DFT results

crystal; space group; theory; Debye temperature ΘD from the average sound velocity [K]
InGaBP₃; Imm2; PET-MAD-S 1.6 (machine-learned potential); 447.7
Nb5Pd; Cmmm; PBEsol; 351.6